DFT (PBE) predicts that neutral antisite Sb on the Al sublattice (site 1 of 3) in In₂Al₃AsSb₄ (space group Cm) (periodic cell with 30 atoms) (remark: doubtful) has a total spin moment m_s of the cell of 0.220 μ_B and a highest spin magnetic moment among all atomic sites of 0.017 μ_B. PBE+D3(BJ) gives In3GaSe4 (space group Pm) a volume of 28.1 Å³/atom.